| Formula | Space group | Case | Method | Remark | Result |
|---|---|---|---|---|---|
| TiN (100), bare | - | reaction [C6H6N]* + RuCp2 → C5H5* + [C6H6N]Ru(C5H5) (RuCp2 = bis(cyclopentadienyl)ruthenium) at a full inhibitor layer of aniline (bound by aniline → C6H6N* + ½ H2; 4.5 per nm²), less one molecule per cell,, 1.78 nm² cell, gas at 10 Pa | transition-state theory on rev-vdW-DF2//r2SCAN+rVV10 | not checked against measurements; from a constrained structure, not a true saddle; the final products' energy is unknown; with estimated vibrations | log10 of the net rate per site in s⁻¹, ignoring competing reactions (150 °C) -46.2; log10 of the net rate per site in s⁻¹, ignoring competing reactions (250 °C) -37.0; log10 of the net rate per site in s⁻¹, ignoring competing reactions (350 °C) -30.9 |
| N_O in low-density a-InGaZnO4 (5.24 g/cm³) | - | at an O site originally bonded to Ga at 1.80 Å, Ga at 1.87 Å, Zn at 1.95 Å | r2SCAN | a learned potential made the glass; not checked against measurements, and a related check on crystals missed; a single hole may be bound too weakly; one site in one model | transition level below conduction band (0/-1) 0.26 eV; transition level above valence band (0/-1) 0.98 eV |
| F-substituted GaN(0001) (5.7 OH replaced per nm², top Ga initially 75% OH-capped and 25% H2O-capped) | - | reaction OH(surface) + 1/2 F2(g) → F(surface) + 1/2 O2(g) + 1/2 H2(g), 1.05 nm² cell | HSE06//r2SCAN+rVV10 | not checked against measurements; the polar slab has an unscreened field; the starting surface has a lower form | mean reaction energy (from zero up to this coverage) -0.60 eV |
| Mo(110) slab with a p(2×1) array of O adatoms in threefold-coordinated hollows (½ monolayer) | - | C atom (bonded to 2 C and O) of intact adsorbed hexafluoroacetylacetone (enol), coverage 0.89 per nm² | r2SCAN on r2SCAN+rVV10 geometries | at best metastable, as a reacted form is lower | Bader charge of C (ground state) 0.45 e; Bader charge of C (with the core hole, counting its charge) -0.57 e; adsorbate's gain of Bader electrons with the core hole (which overstates the charge transfer) 0.69 |
| zinc-blende InAs | F-43m | Zr on In's site, charge +1, no free-carrier scattering | HSE06 (partly with r2SCAN force constants) + T-matrix and Boltzmann transport | the same calculation in r2SCAN missed its lab check on dopants that give free carriers; the defect's scattering is probably a little low | lattice thermal conductivity at 300 K (1e17 defects/cm³) 27.2 W/(m K); lattice thermal conductivity at 300 K (1e18 defects/cm³) 27.0 W/(m K); lattice thermal conductivity at 300 K (1e19 defects/cm³) 25.1 W/(m K); lattice thermal conductivity at 300 K (1e20 defects/cm³) 16.9 W/(m K); lattice thermal conductivity at 300 K (1e21 defects/cm³) 7.82 W/(m K) |
| formation of the CI3⁺/Cl⁻ ion pair in electron collisions with free CClI3 molecules | - | - | PBE0-D3(BJ)//ωB97X-D3(BJ) | not checked against measurements | thermochemical threshold energy at 0 K 6.68 eV |
| SiH3Me adsorbed on bare Cu(111) | - | coverage 1.14 per nm², intact | RPBE | - | shortest bond from adsorbate H to surface Cu 1.66 Å |
| methylated amorphous SiO2 with 2.8 × 10¹⁴ Si-CH3/cm² and 1.4 × 10¹⁴ OH/cm² (SiOCH model) | - | reaction aniline → NHPh* + H* (by N-H scission, opening one of the surface's Si-O bonds), 1.45 nm² cell | r2SCAN+rVV10 | this method missed its lab check on barriers; one patch of a glass that a learned potential made; the slab may have a lower form | activation barrier (from the adsorbed state) 1.51 eV; transition-state energy (relative to the separated reactants) 0.58 eV |
| diamond cubic Si | - | Al on a lattice site neighboring Au on a lattice site, charge +1, spin 1/2, about Cs symmetry, nucleus: Si with 4 Si at 2.33 to 2.36 Å, 6.17 Å from the atom with the most spin, mean of 2 alike | HSE06 | the isotropic part lacks core polarization | principal ²⁹Si hyperfine value (smallest in size) -2.24 MHz; principal ²⁹Si hyperfine value (middle in size) -3.02 MHz; principal ²⁹Si hyperfine value (largest in size) -14.8 MHz |
| an isolated pair of neutral Ba and Hg atoms | - | lowest electronic state found, relative to the separate atoms | scalar-relativistic LDA | not checked against measurements | interaction energy (0.9 Å apart) 575.2 eV; interaction energy (1 Å apart) 361.8 eV; interaction energy (1.1 Å apart) 230.7 eV; interaction energy (1.2 Å apart) 149.9 eV; interaction energy (1.3 Å apart) 99.12 eV; interaction energy (1.4 Å apart) 66.56 eV |
| interstitial O in a non-crystalline In-Ga-Zn mixed oxide (In:Ga:Zn = 4:1:1 by moles of metal) | - | at a site where it rests at charge 0 as a peroxide ion, with O bonded to In at 2.15 Å, In at 2.37 Å, and O bonded to In at 2.15 Å, In at 2.28 Å, In at 2.38 Å | r2SCAN | a learned potential made the glass; not checked against measurements, and a related check on crystals missed; the RPA puts such levels lower in energy; one site in one model | transition level below conduction band (0/-2) 0.38 eV |
| a-In-Ga-O (In:Ga = 1:5) containing an H_i defect | - | 180-atom sample no. 7 | HSE06 (relaxed in HSE06) + transition-state theory with r2SCAN prefactors | a learned potential made the glass; the activation energy is too high, to judge by measurements | activation energy of the defect's diffusivity (charge +1, 100 to 400 °C) 1.31 eV; log10 of the diffusivity's Arrhenius prefactor in cm²/s (charge +1, 100 to 400 °C) -1.0 |